{"formula": "In6GaP6Sb", "sg": "Cm", "case": "neutral Sb-on-In antisite (site 6 of 6), 42-atom cell, from the pure elements", "xc": "SCAN+rVV10", "remark": "doubtful: it includes the strain energy of another functional's geometry", "formation enthalpy [eV]": 2.32}
{"formula": "NaRbTeBr6", "sg": "P312", "case": "neutral Rb interstitial, 27-atom supercell, referenced to the pure elements", "xc": "LAK", "remark": "doubtful: it includes the strain energy of another functional's geometry", "formation enthalpy [eV]": -2.15}
{"formula": "BaB6", "sg": "Pm-3m", "case": "neutral Ba monovacancy, 56-site supercell, μ_Ba at the Ba-rich limit", "xc": "r2SCAN+SOC", "formation enthalpy [eV]": 6.03}
{"formula": "Ni3PdN", "sg": "Cm", "case": "neutral Ni monovacancy (site 2 of 4), 30-atom supercell, referenced to the pure elements", "xc": "HSE", "remark": "doubtful: it includes the strain energy of another functional's geometry", "formation enthalpy [eV]": 1.75}
{"formula": "Zn4CdMgTe6", "sg": "Pmm2", "case": "neutral Te monovacancy (site 5 of 6), 24-atom supercell, referenced to the pure elements", "xc": "WC", "remark": "doubtful: it includes the strain energy of another functional's geometry", "formation enthalpy [eV]": 3.23}
{"formula": "pyrope (Al2Mg3Si3O12)", "case": "neutral Al antisite on the Si site, 80-atom supercell, referenced to the pure elements", "xc": "MACE-MPA-0 (machine-learned potential)", "formation enthalpy [eV]": 0.72}
{"formula": "HgIn2Te2", "sg": "P-1", "case": "neutral Te interstitial, 30-atom supercell, referenced to the pure elements", "xc": "r²SCAN", "remark": "doubtful: a label or description may not fit the structure that was computed", "formation enthalpy [eV]": -0.03}
{"formula": "Ni8LaCa3", "sg": "R3m", "case": "neutral Ca monovacancy (next to 3 Ca, 1 La and 12 Ni), 36-atom supercell, referenced to the pure elements", "xc": "GGA-PBEsol", "formation enthalpy [eV]": 1.04}
{"formula": "Zr3Ti3V4Si6", "sg": "Amm2", "case": "neutral V interstitial, 32-atom cell, from the pure elements", "xc": "r²SCAN", "formation enthalpy [eV]": 2.37}
{"formula": "CaV4O8", "sg": "P1", "case": "neutral O interstitial, 26-atom cell, from the pure elements", "xc": "HSE", "remark": "doubtful: it includes the strain energy of another functional's geometry", "formation enthalpy [eV]": -0.31}
{"formula": "GaZn3Pt4Ca2", "sg": "P-4m2", "case": "neutral Ca interstitial, 30-atom supercell, referenced to the pure elements", "xc": "r2SCAN+SOC", "remark": "doubtful: it includes the strain energy of another functional's geometry", "formation enthalpy [eV]": 2.19}
{"formula": "AlGaRu4Sc2", "sg": "P4/mmm", "case": "neutral Ga antisite on the Al site, 32-atom supercell, referenced to the pure elements", "xc": "GGA-PBEsol", "formation enthalpy [eV]": 0.46}
{"formula": "PdPt4Ru", "sg": "P4/mmm", "case": "neutral Pd monovacancy, 54-atom supercell, referenced to the pure elements", "xc": "GGA-PBEsol", "formation enthalpy [eV]": 1.29}
{"formula": "In2Ag2AuPd2", "sg": "C2/m", "case": "neutral interstitial B atom, 28-atom supercell, referenced to the pure elements", "xc": "r²SCAN", "formation enthalpy [eV]": 1.46}
{"formula": "MnMgTeO6", "sg": "P312", "case": "neutral O monovacancy, 27-atom supercell, referenced to the pure elements", "xc": "r2SCAN+rVV10", "remark": "not the ground state", "formation enthalpy [eV]": 3.25}
{"formula": "InAuNi4", "sg": "F-43m", "case": "neutral In monovacancy, 24-atom supercell, referenced to the pure elements", "xc": "r²SCAN", "remark": "not the ground state; doubtful", "formation enthalpy [eV]": 2.24}
{"formula": "Ta3Si5C8", "sg": "Pm", "case": "neutral Ta vacancy (site 2 of 3), 32-atom cell, from the pure elements", "xc": "BEEF-vdW", "remark": "doubtful: it includes the strain energy of another functional's geometry", "formation enthalpy [eV]": 1.85}
{"formula": "MgPd2Ag", "sg": "P4/mmm", "case": "neutral Ag vacancy, 32-atom cell, from the pure elements", "xc": "r2SCAN+rVV10+SOC", "formation enthalpy [eV]": 1.65}
{"formula": "IrNb2Si2", "sg": "C2/m", "case": "neutral Ir monovacancy, 30-atom supercell, referenced to the pure elements", "xc": "r²SCAN", "formation enthalpy [eV]": 1.67}
{"formula": "Hf3S4Se2", "sg": "P31m", "case": "neutral S monovacancy (site 1 of 2), 27-atom supercell, referenced to the pure elements", "xc": "r2SCAN+D3(BJ)", "formation enthalpy [eV]": 4.57}
{"formula": "GaSnCsF6", "sg": "P1", "case": "neutral F interstitial, 27-atom supercell, referenced to the pure elements", "xc": "SevenNet-l3i5 (machine-learned potential)", "formation enthalpy [eV]": -2.17}
{"formula": "CaYPt2", "sg": "P4/mmm", "case": "neutral Pt vacancy, 32-atom cell, from the pure elements", "xc": "r²SCAN", "remark": "doubtful", "formation enthalpy [eV]": 1.89}
{"formula": "Sn4S6SeTe", "sg": "Cm", "case": "neutral Se antisite on the S site (site 1 of 4), 24-atom supercell, referenced to the pure elements", "xc": "LAK", "remark": "doubtful: it includes the strain energy of another functional's geometry", "formation enthalpy [eV]": 0.27}
{"formula": "Bi3Ca9N2", "sg": "P-3m1", "case": "neutral interstitial C atom, 28-atom supercell, referenced to the pure elements", "xc": "MACE-MPA-0 (machine-learned potential)", "formation enthalpy [eV]": -0.59}
{"formula": "MoNbN", "sg": "P3m1", "case": "neutral Nb interstitial, 27-atom supercell, referenced to the pure elements", "xc": "MS-PBEl", "remark": "doubtful: it includes the strain energy of another functional's geometry", "formation enthalpy [eV]": 4.57}
{"formula": "Ta4Sr3O12", "sg": "Im-3", "case": "neutral O interstitial, 38-atom supercell, referenced to the pure elements", "xc": "GGA-PBEsol", "formation enthalpy [eV]": -2.10}
{"formula": "Cs4HCl2Br", "sg": "P2/m", "case": "neutral Cs monovacancy (next to 1 Br, 3 Cl and 2 H), 32-atom supercell, referenced to the pure elements", "xc": "r²SCAN", "formation enthalpy [eV]": 3.43}
{"formula": "AgRh4La2As3", "sg": "P-4m2", "case": "neutral Ag antisite on the La site, 30-atom supercell, referenced to the pure elements", "xc": "WC", "remark": "doubtful: it includes the strain energy of another functional's geometry", "formation enthalpy [eV]": 3.37}
{"formula": "Zn4Hg3S7", "sg": "I-4m2", "case": "neutral Hg monovacancy (site 1 of 2), 28-atom supercell, referenced to the pure elements", "xc": "PET-OMat-S (machine-learned potential)", "formation enthalpy [eV]": 2.39}
{"formula": "CaMg2PAs", "sg": "P3m1", "case": "neutral Mg vacancy (next to 1 As and 3 P), 30-atom cell, from the pure elements", "xc": "BEEF-vdW", "remark": "doubtful: it includes the strain energy of another functional's geometry", "formation enthalpy [eV]": 3.18}
{"formula": "InAlBSb3", "sg": "Imm2", "case": "neutral Sb-on-Al antisite, 30-atom cell, from the pure elements", "xc": "PET-MAD-S 1.6 (machine-learned potential)", "formation enthalpy [eV]": 1.64}
{"formula": "Mo3Ti3Ge2Si", "sg": "P31m", "case": "neutral Ge monovacancy, 27-atom supercell, referenced to the pure elements", "xc": "HSE", "remark": "doubtful: it includes the strain energy of another functional's geometry", "formation enthalpy [eV]": 3.26}